{"formula": "ordered ScIn0.5Ga0.5O3", "sg": "R3, #146", "case": "R3-ordered, unlike-pair fraction 62%", "xc": "GGA-PBE", "energy per atom referenced to the R3-ordered phase with 100% unlike pairs [meV atom⁻¹]": 0.994}